crystal	symmetry	case	theory	remark	strain energy per atom [meV/atom]
TiAgB	Cmcm	-2.4% biaxial strain in the (100) plane	r2SCAN	doubtful	12.47